{"formula": "germanium disulfide-II(1 1 0) slab", "case": "13.8 Å slab", "xc": "PBEsol", "nearest-neighbor distance averaged over all atoms [Å]": 2.195, "film thickness measured between the outermost atomic centers [Å]": 13.64, "separation of the closest pair of atoms [Å]": 2.036}
{"formula": "Au4In3Sn", "sg": "Pmm2", "case": "Ag substituting for Au (next to 2 Au, 3 In and 4 Sn), 12.5% Ag", "xc": "revPBE", "density of electronic states g(E) within roughly 0.4 eV on either side of the Fermi level [states/eV per atom]": 0.328}
{"formula": "Pt3TeSe5", "sg": "P3m1", "xc": "r²SCAN+rVV10", "remark": "doubtful: it relaxed to a cell whose proportions differ from the given one's by over 8%", "density of electronic states g(E) within roughly 0.4 eV on either side of the Fermi level [states/eV per atom]": 0.221}
{"formula": "PdPb2Sn2", "sg": "P2/c", "xc": "PBE", "remark": "doubtful", "density of electronic states g(E) within roughly 0.2 eV on either side of the Fermi level [states/eV per atom]": 0.413}
{"formula": "LaFeSi(1 0 0) slab", "sg": "P4/nmm", "case": "6.1 Å slab", "xc": "PBEsol", "specific surface energy [J/m2]": 1.5}
{"formula": "Ta3Nb2VAsP5", "sg": "Cm", "xc": "PBEsol", "enthalpy of formation [eV atom⁻¹]": -1.0}
{"formula": "Ta3SnS6", "sg": "P63/mcm", "case": "Sn_S^× defect, 40-atom supercell", "xc": "PBEsol", "density of electronic states g(E) within roughly 0.4 eV on either side of the Fermi level [states/eV per atom]": 0.321}
{"formula": "ordered Sn0.5Ge0.5Se0.5Te0.5", "sg": "Pmc21", "case": "ultrathin sheet, 3L", "xc": "rev-vdW-DF2", "remark": "doubtful", "CBM depth below vacuum [eV]": 3.7}